Calculated properties

crystal	space group	system	functional	frequency below which heat is carried in 100 nm grains (50%) [cm-1]	frequency below which heat is carried in 100 nm grains (90%) [cm-1]
CuInSnSe4	I-4	at 300 K	r2SCAN+rVV10	38	65
Al4CdP4Se	No. 160	at 600 K	r2SCAN	130	277
GeMnSe3	No. 148	at 600 K	r2SCAN+rVV10	48	84
K2P2S7Sm	No. 5	at 300 K	r2SCAN+rVV10	26	110
Al2Cr3CuS8	No. 160	at 600 K	r2SCAN	67	178
Ni7PdSi8	No. 2	at 600 K	r2SCAN	73	135
Cs4BiSbCl12	I41/amd	at 300 K	r2SCAN+rVV10	21	49
Co3LaO6	No. 12	at 300 K	r2SCAN+U	221	359
AgS7SiSm3	No. 173	at 300 K	r2SCAN	51	105
BiO5SrV	No. 2	at 600 K	r2SCAN	45	520
MnPtSbO6	C2/c	at 300 K	r2SCAN+U	98	242
CrGaO6Te	No. 102	at 600 K	r2SCAN+U	119	257